Formula, System, Functional, Remark, Result
Sn at the Σ3 (112)[1-10] symmetric tilt grain boundary in fcc Rh, one solute atom per 0.71 nm², DFT (r2SCAN), only its sign was checked against measurements, Rice-Wang change in the work of separation per solute atom (negative if embrittling) (solute left where the cleavage finds it) -0.62 eV; change in the work of separation per area (solute left where the cleavage finds it) -0.14 J/m²
sulfur at the coincidence-lattice interface of copper (111) with the nitrogen-terminated (111) face of TiN, "A = 0.66 nm² per solute, coincidence lattice of 4:3 surface meshes, azimuthal rotation 30°, TiN strained by -2.4% and -2.4%", DFT (PBEsol), "the same calculation in r2SCAN missed its lab check; an idealized interface, with no sites tried inside the TiN", Rice-Wang change in the work of separation per solute atom (negative if embrittling) (solute on the Cu fracture surface) -1.94 eV
Cu substituting for Co at the coincidence interface of Si-terminated CoSi2(111) with Ti(0001), "one solute atom per 0.86 nm², with Ti strained -2.2% and -2.2% to fit a 7:12 surface-cell match at 10.9° rotation", RPBE, "the same calculation in r2SCAN missed its lab check; an idealized interface, with no sites tried inside the Ti; the partner has distorted; the fracture surfaces are metastable; the interface was relaxed in a higher electronic state; the conductor would break within itself first", Rice-Wang change in the work of separation per solute atom (negative if embrittling) (solute on the CoSi2 fracture surface) -0.51 eV
interstitial H at the metastable form of the coincidence interface of tetragonal MoSi2(110) with O-terminated α-quartz SiO2(0001), "A = 1.59 nm² per solute, coincidence lattice of 9:7 surface meshes, azimuthal rotation 19°, SiO2 strained by 4.4% and 4%", RPBE, "the same calculation in r2SCAN missed its lab check; an idealized interface, with no sites tried inside the SiO2; the partner has distorted; the clean interface may be only metastable; the fracture surfaces are metastable; the conductor would break within itself first; the bare oxygen-rich face may have a lower form", Rice-Wang change in the work of separation per solute atom (negative if embrittling) (solute on the MoSi2 fracture surface) -0.07 eV
O_i at the (131) twin in C54 TiSi2, "0.73 nm² of boundary area per solute atom, cell axes in order of increasing length a, b, c", DFT (r2SCAN), not checked against measurements, Rice-Wang change in the work of separation per solute atom (negative if embrittling) (solute at its most stable site on either fracture surface) -2.18 eV; change in the work of separation per area (solute at its most stable site on either fracture surface) -0.48 J/m²; free-surface segregation energy from an interstitial site in bulk TiSi2 (negative if bound) (solute at its most stable site on either fracture surface) -3.31 eV
interstitial C at the RuAl(110)/Si-terminated 3C-SiC(111) interface, "A = 1.64 nm² per solute, coincidence lattice of 13:20 surface meshes, azimuthal rotation 16.1°, SiC strained by 0.8% and -1.3%", DFT (r2SCAN), "this method missed its lab check; an idealized interface, with no sites tried inside the SiC; the host has moments that may be an artifact", Rice-Wang change in the work of separation per solute atom (negative if embrittling) (solute on the RuAl fracture surface) -0.87 eV; change in the work of separation per area (solute on the RuAl fracture surface) -0.09 J/m²
Ru at the coincidence interface of Cu(111) with O-terminated α-quartz SiO2(0001), "one solute atom per 0.66 nm², matched at 4:1 surface cells, rotated by 0°, SiO2 strained by 2.8% and 2.8%", DFT (r2SCAN), "this method missed its lab check; an idealized interface, with no sites tried inside the SiO2; the conductor would break within itself first; the bare oxygen-rich face may have a lower form", Rice-Wang change in the work of separation per solute atom (negative if embrittling) (solute on the Cu fracture surface) -0.33 eV; change in the work of separation per area (solute on the Cu fracture surface) -0.08 J/m²
B substituting for Si at the coincidence interface of B20 CoSi(001) with Ta-terminated WC-type TaN(0001), "one solute atom per 1.54 nm², matched at 8:21 surface cells, rotated by 0°, TaN strained by -0.5% and -1.5%", DFT (r2SCAN), "this method missed its lab check; an idealized interface, with no sites tried inside the TaN; the host has moments that may be an artifact; the interface was relaxed in a higher electronic state; the conductor would break within itself first", Rice-Wang change in the work of separation per solute atom (negative if embrittling) (solute on the TaN fracture surface) 2.12 eV; change in the work of separation per area (solute on the TaN fracture surface) 0.22 J/m²
C at a Σ = 7 (0001) twist boundary in hcp Ru, solute coverage of one atom per 1.33 nm², DFT (PBEsol), only its sign in r2SCAN was checked against measurements, Rice-Wang change in the work of separation per solute atom (negative if embrittling) (solute at its most stable site on either fracture surface) -0.21 eV
Ti at the coincidence interface of Cu(111) with Ta-terminated trigonal Ta2N(0001), "one solute atom per 0.72 nm², matched at 13:9 surface cells, rotated by 13.9°, Ta2N strained by -1.2% and -1.2%", DFT (PBEsol), "the same calculation in r2SCAN missed its lab check; an idealized interface, with no sites tried inside the Ta2N; the conductor would break within itself first", Rice-Wang change in the work of separation per solute atom (negative if embrittling) (solute on the Cu fracture surface) 0.14 eV
Pt at the bcc Mo Σ9 (114)[1-10] symmetric tilt GB, solute coverage of one atom per 0.84 nm², RPBE, only its sign in r2SCAN was checked against measurements, Rice-Wang change in the work of separation per solute atom (negative if embrittling) (solute at its most stable site on either fracture surface) -0.50 eV
interstitial F at the coincidence interface of Al3Sc(111) with Ru(0001), "one solute atom per 0.87 nm², matched at 3:13 surface cells, rotated by 16.1°, Ru strained by 2.7% and 2.7%", DFT (PBEsol), "the same calculation in r2SCAN missed its lab check; an idealized interface, with no sites tried inside the Ru; the conductor would break within itself first", Rice-Wang change in the work of separation per solute atom (negative if embrittling) (solute on the Ru fracture surface) -0.38 eV
interfacial W in the Ru(0001)/N-TiN(111) coincidence interface (N-terminated TiN), "A = 1.01 nm² per solute, coincidence lattice of 16:13 surface meshes, azimuthal rotation 13.9°, TiN strained by 0.3% and 0.3%", DFT (PBEsol), "the same calculation in r2SCAN missed its lab check; an idealized interface, with no sites tried inside the TiN", Rice-Wang change in the work of separation per solute atom (negative if embrittling) (solute on the TiN fracture surface) 0.25 eV
N-decorated coherent Ir(111)/Ru(0001) interface, "one solute atom per 0.77 nm², with Ru strained 0.5% and 0.5% to fit a 1:1 surface-cell match at 0° rotation", DFT (PBEsol), "the same calculation in r2SCAN missed its lab check; an idealized interface, with no sites tried inside the Ru; the conductor would break within itself first", Rice-Wang change in the work of separation per solute atom (negative if embrittling) (solute on the Ir fracture surface) -2.44 eV
Cl at the coincidence interface of Cu(111) with Si-terminated 3C-SiC(111), "one solute atom per 0.72 nm², matched at 13:9 surface cells, rotated by 13.9°, SiC strained by -1.4% and -1.4%", DFT (r2SCAN), "this method missed its lab check; an idealized interface, with no sites tried inside the SiC; the conductor would break within itself first", Rice-Wang change in the work of separation per solute atom (negative if embrittling) (solute on the Cu fracture surface) -2.25 eV; change in the work of separation per area (solute on the Cu fracture surface) -0.50 J/m²
fcc Au Σ7 (321)[-111] symmetrical tilt boundary containing Sn, solute coverage of one atom per 0.95 nm², DFT (r2SCAN), only its sign was checked against measurements, Rice-Wang change in the work of separation per solute atom (negative if embrittling) (solute at its most stable site on either fracture surface) -0.63 eV; change in the work of separation per area (solute at its most stable site on either fracture surface) -0.11 J/m²